First-principles data

AgCuAl6 in P4/mmm by DFT (LDA) → volume 15.2 Å³/atom
ZrPtS4 in C2/m by optB88-vdW → lowest optical phonon at the zone centre (negative if imaginary) -120.0 cm⁻¹